Simulation summary

According to r²SCAN, Ti_i in monoclinic HfO2 (P2_1/c) (overall spin moment 0 μB when the defect charge is +2, 1 μB when it is +1) (remark: the spin is unsure; a lower electronic state was found; such values missed their lab check) has a lattice relaxation energy in charge state +2, starting from the relaxed structure of charge state +1 of 0.82 eV, a Huang–Rhys factor in charge state +2, starting from the geometry of charge state +1 of 18, an effective mode energy in charge state +2, one-dimensional +2/+1 configuration coordinate of 36 meV, a lattice relaxation energy in charge state +1, starting from the relaxed structure of charge state +2 of 0.79 eV, a Huang–Rhys factor in charge state +1, starting from the geometry of charge state +2 of 18 and an effective mode energy in charge state +1, one-dimensional +2/+1 configuration coordinate of 35 meV.
At the r2SCAN on HSE06 geometries level, an Au_Si-H_i pair in diamond cubic Si (Fd-3m) (charge +1, spin 1/2, about C1 symmetry, nucleus: Si with 4 Si at 2.34 to 2.36 Å, 6.05 Å from the atom with the most spin) shows a N↑ − N↓ in the atom's Voronoi cell of 0.036 electrons.
According to PBE0-D3(BJ)//ωB97X-D3(BJ), gaseous Ru(dmae)2 (name: bis(2-dimethylaminoethoxo)ruthenium) (remark: the singlet is spin-contaminated, so the true gap may differ much; a ground state's spin is unsure) has a singlet energy relative to the triplet (without ZPE) of 0.11 eV.
At the r2SCAN+rVV10//rev-vdW-DF2 level, the reaction SiBr* + H* → HBr* + Si* on Si-terminated TiSi(210) (axes b < c < a) (remark: the same calculation in rev-vdW-DF2 missed its lab check; only an estimate, as no saddle converged) shows an activation energy E_a (reference: reactants adsorbed separately) of 1.17 eV.
At the r2SCAN+rVV10 level, the reaction Si-Si + NH3 → Si-NH2 + H-Si of one molecule with one Si-Si bond in a-Si:H (10% H, H12Si108 cell) (at one 2.45 Å bond picked for a low product, with the attacked Si bonded to 1 H and 3 Si, and the leaving Si to 4 Si at angles of 109°, 119° and 122° to the bond, at the transition state) (remark: a learned potential made the glass; the highest of 2 saddles) shows an attacked-Si Bader charge of 0.84 e, a Bader charge of the leaving silicon of 0.29 e, a Bader charge of the nitrogen from the molecule of -1.51 e and a q_Bader(transferred H) of 0.17 e.
According to ωB97X-D3(BJ), gaseous RuO3⁻ (doublet, anion of: ruthenium trioxide) has a vibrational zero-point energy of 0.202 eV.
At the scalar-relativistic r2SCAN level, a pair of neutral Na and Ca atoms in vacuum (putative electronic ground state) shows a highest occupied orbital eigenvalue ε_H at 0.9 Å of -3.55 eV, a highest occupied orbital eigenvalue ε_H at 1 Å of -2.78 eV, a highest occupied orbital eigenvalue ε_H at 1.1 Å of -2.27 eV, a highest occupied orbital eigenvalue ε_H at 1.2 Å of -1.99 eV, a highest occupied orbital eigenvalue ε_H at 1.3 Å of -1.84 eV and a highest occupied orbital eigenvalue ε_H at 1.4 Å of -2.36 eV.
At the r²SCAN level, the (112) twin in C54-TiSi2 (with c the longest axis and a the shortest) (remark: not checked against measurements) shows a grain boundary energy of 1.126 J m⁻² and an excess volume per unit area of 0.14 angstrom.
At the binary-encounter-Bethe (BEB) theory on Hartree-Fock orbitals with an ωB97M-V threshold level, gaseous Mo(MeCp)(NO) (name: (methylcyclopentadienyl)(nitrosyl)molybdenum) (remark: not checked against measurements; its ionization threshold is unsure; Hartree-Fock's electronic state may differ from DFT's; a ground state's spin is unsure) shows a peak electron-impact TICS of 20.7 Å² and an electron energy at the ionization cross section maximum of 78 eV.
At the HSE06 on r2SCAN+rVV10 geometries level, wurtzite-type AlN with calcium substituted on 16.7% and hafnium on 16.7% of the cation sites (zero pressure, single Al32Ca8Hf8N48 SQS realization, uniform (no nucleation or domain walls) switching through the layered hexagonal structure) (remark: not checked against measurements) shows an energy barrier for polarization reversal of 161.2 meV per formula unit.
According to r²SCAN, a (11-20)-oriented GeTe surface (R3m) (polar rhombohedral structure, 16.8 Å slab, relaxed in the 1×1 cell, cut between atomic planes 2.09 Å apart, with Ge and Te outermost on both sides, for the Ge atom 1.88 Å below the outermost atom) has an outward relaxation relative to the bulk-terminated position of 0.20 angstrom, an in-plane displacement from the bulk position of 0.21 angstrom, a q_Bader of 0.44 e and a closest Ge-Te contact of 2.744 angstrom.
According to ωB97X-D3(BJ), gaseous SiHFClBr (name: bromochlorofluorosilane) has a Si–H distance of 1.465 angstrom, a Si–F distance of 1.587 angstrom, a Si–Cl distance of 2.023 angstrom, a Si–Br distance of 2.182 angstrom, a bromine–silicon–chlorine angle of 110 degrees and a bromine–silicon–fluorine angle of 108 degrees.